| Compound | Symmetry | Functional | Result |
|---|---|---|---|
| NaO₆PtTe | P3̄1c | r2SCAN | mean Bader basin volume (Na) 8.5 Å³; mean Bader basin volume (Pt) 12.1 Å³; mean Bader basin volume (Te) 8.9 Å³; mean Bader basin volume (O) 14.7 Å³ |
| I₈NpPbTl₂ | P2/m | r²SCAN+U | mean Bader basin volume (Tl) 34.9 Å³; mean Bader basin volume (Pb) 27.9 Å³; mean Bader basin volume (Np) 21.6 Å³; mean Bader basin volume (I) 54.0 Å³ |
| AlCuHf | P6̄2m | r2SCAN | mean Bader basin volume (Hf) 15.0 Å³; mean Bader basin volume (Cu) 22.2 Å³; mean Bader basin volume (Al) 10.9 Å³ |
| Mg₂Nb₂O₇ | C2/m | r2SCAN | mean Bader basin volume (Mg) 5.1 Å³; mean Bader basin volume (Nb) 10.3 Å³; mean Bader basin volume (O) 16.8 Å³ |
| F₃O₂Rh₂ | C2/c | r2SCAN | mean Bader basin volume (Rh) 11.2 Å³; mean Bader basin volume (O) 10.1 Å³; mean Bader basin volume (F) 11.4 Å³ |
| BaPrSn2S6 | Pmc21 | r2SCAN | mean Bader basin volume (Ba) 25.7 Å³; mean Bader basin volume (Pr) 19.4 Å³; mean Bader basin volume (Sn) 17.7 Å³; mean Bader basin volume (S) 27.6 Å³ |
| K3HS2O8 | C2/c | r2SCAN | mean Bader basin volume (K) 19.0 Å³; mean Bader basin volume (H) 1.1 Å³; mean Bader basin volume (S) 3.5 Å³; mean Bader basin volume (O) 16.4 Å³ |
| Ga₃OTi₅ | P6₃/mcm | r2SCAN | mean Bader basin volume (Ti) 11.1 Å³; mean Bader basin volume (Ga) 21.4 Å³; mean Bader basin volume (O) 10.4 Å³ |
| As₄Sr₃ | Fdd2 | r²SCAN+rVV10 | mean Bader basin volume (Sr) 20.0 Å³; mean Bader basin volume (As) 34.5 Å³ |
| Mg3CuGe2 | Pnma | r2SCAN | mean Bader basin volume (Mg) 7.0 Å³; mean Bader basin volume (Cu) 20.9 Å³; mean Bader basin volume (Ge) 35.3 Å³ |
| Br₈Hg₃Mn | R3̄m | r²SCAN+U+rVV10 | mean Bader basin volume (Hg) 20.7 Å³; mean Bader basin volume (Mn) 12.4 Å³; mean Bader basin volume (Br) 33.9 Å³ |
| I₆InNaSn₂ | R3 | r²SCAN+rVV10 | mean Bader basin volume (Na) 10.4 Å³; mean Bader basin volume (In) 32.3 Å³; mean Bader basin volume (Sn) 25.2 Å³; mean Bader basin volume (I) 52.2 Å³ |
| Ag₂CeRb₂Se₄ | C2/m | r²SCAN+rVV10 | mean Bader basin volume (Rb) 27.8 Å³; mean Bader basin volume (Ag) 20.4 Å³; mean Bader basin volume (Ce) 19.5 Å³; mean Bader basin volume (Se) 34.0 Å³ |
| N₁₂P₆SZn₄ | I4̄3m | r2SCAN | mean Bader basin volume (Zn) 11.4 Å³; mean Bader basin volume (P) 3.4 Å³; mean Bader basin volume (N) 14.9 Å³; mean Bader basin volume (S) 29.1 Å³ |
| H₆Li₄Os | R3̄c | r2SCAN | mean Bader basin volume (Li) 3.7 Å³; mean Bader basin volume (Os) 21.1 Å³; mean Bader basin volume (H) 10.3 Å³ |
| Rb2Pu2HfS6 | C2/m | r²SCAN+rVV10 | mean Bader basin volume (Rb) 28.4 Å³; mean Bader basin volume (Pu) 20.5 Å³; mean Bader basin volume (Hf) 12.5 Å³; mean Bader basin volume (S) 32.2 Å³ |